## GaSiTe (0001) (space group P-3m1)
r2SCAN results
surface formation energy: 0.0 J/m^2

## Pa3Pd7P4 (space group C2/m)
r2SCAN results
enthalpy of formation: -0.9 eV per atom

## TiSi2O6 (space group C2/c)
r2SCAN results
modulus of rigidity (G): 72 GPa
elastic modulus: 177 GPa

## SrSeO4 (space group P21/c)
the study of doping limits (r2SCAN, against HSE06's band edges) results
p-type doping limit relative to the valence band maximum: 1.78 eV

## GeNbTe6 (space group C2/m)
r2SCAN+D4 results
enthalpy of formation: -0.2 eV per atom

## L10 MnGa (space group P4/mmm), (101) surface
r2SCAN results
remark: on (101), next to Mn
energy barrier for H2O dissociation from the molecularly adsorbed state (r²SCAN): 1.07 eV
activation barrier E_a for dissociative adsorption of H2O(g) calculated with the r2SCAN functional: 0.70 eV
r2SCAN transition-state energy for H2O dissociation: 0.701 eV

## krautite MnHAsO4·H2O
r2SCAN+U+rVV10 results
theoretical band gap: 2.6 eV

## Al2Si2O7 (space group C2/c), interstitial S
the study of a defect (r2SCAN, against HSE06's band edges) results
ΔE_f of the defect at midgap under optimal growth conditions for its formation: 3.63 eV
midgap interstitial formation energy E_form relative to the elemental phase: 3.63 eV

## chalcopyrite-type ZnGeP2
r2SCAN+rVV10 results
mass density: 4.21 g/cm^3
energy relative to the most stable decomposition products: -46 meV atom⁻¹
cohesive energy of the solid: 3.49 eV per atom
experiment: density 4.17 g/cm³ (chalcopyrite)

## NbNiSi (space group Pnma), V_Ni[0] center
r2SCAN results
total magnetic moment change ΔM upon vacancy formation: 0.00 Bohr magnetons

## rock-salt ScBi (space group Fm-3m)
r2SCAN results
enthalpy of formation: -0.8 eV per atom

## Ga2Al4O9 (100) (space group C2/m)
r2SCAN results
ionization potential (IP): 7.1 eV

## Ga4GeSb2Te (space group I-42m)
r2SCAN results
enthalpy of formation: -0.2 eV per atom

## Co10GeB3 (space group Fm-3m)
r2SCAN results
mass density: 8.36 g/cm^3
energy relative to the most stable decomposition products: 61 meV atom⁻¹
cohesive energy of the solid: 5.06 eV per atom
DOS(E_F): 1.08 per eV per atom

## AgZnGaTe3 (space group C2221)
HSE06 results
theoretical band gap: 1.4 eV

## GaTeBr (space group Pnnm)
r2SCAN+rVV10 results
mass density: 4.98 g/cm^3
energy relative to the most stable decomposition products: -48 meV atom⁻¹
cohesive energy of the solid: 3.01 eV per atom
experiment: GaTeBr (phase not stated): density 4.83 g/cm³

## Mg2ScSbO6 (space group R3)
HSE06 results
theoretical band gap: 5.7 eV

## Er2Ir2Al (space group Immm)
r2SCAN results
mean atomic volume: 20 Å3/atom

## K5BrCl4 (space group R-3m)
HSE06 results
theoretical lowest direct bandgap: 5.80 eV

## Cd2Sn2Sb3As (11-1) (space group C2)
r2SCAN results
remark: on the CdSnSbAs side of (11−1), nearest to Sb and Sn
activation barrier E_a for dissociative adsorption of H2O(g) calculated with the r2SCAN functional: 0.40 eV
energy barrier for H2O dissociation from the molecularly adsorbed state (r²SCAN): 0.98 eV
r2SCAN transition-state energy for H2O dissociation: 0.4 eV
r2SCAN energy of H2O fragments coadsorbed on neighboring sites: -0.33 eV

## Cu2MoSe4 (space group I-42m)
r2SCAN+D4 results
mean atomic volume: 23 Å3/atom

## Pb23TiSn8Te32 (space group Cm)
r2SCAN+rVV10 results
remark: the magnetic order is undecided
total magnetic moment per atom: 0.0 Bohr magnetons per atom

## CePd2Si2 (112) (space group I4/mmm)
r2SCAN results
work function Φ: 4.0 eV

## Ca7TeBr12 (space group R-3)
r2SCAN+rVV10 results
mean atomic volume: 34 Å3/atom